Simulation summary

Crystal & Space group & Method & Remark & Result \\
\hline
orthorhombic Ga7N3P3As & Imm2, #44 & r²SCAN & - & volume 16.3 A^3/atom \\
triclinic NaC9H7O7 & P-1, #2 & r²SCAN & doubtful & reciprocal of the direction-averaged inverse hole effective mass 2.574 m_0 \\